Simulation summary

Ag4Zn4In (I4/mmm); DFT (r2SCAN); unscreened plasma energy of free electrons 8.57 eV; least unscreened plasma energy over polarisations 8.29 eV; lowest plasmon 9.87 eV; plasmonic quality −ε1/ε2 at 633 nm 1.5; sunlight absorbed by an opaque piece 18 %; daylight through a 10 nm film 23 %
LaTaSn (P4/nmm); DFT (r2SCAN); colour CIELAB (L*) 76; colour CIELAB (a*) -1; colour CIELAB (b*) 3; colour CIELAB (C*) 3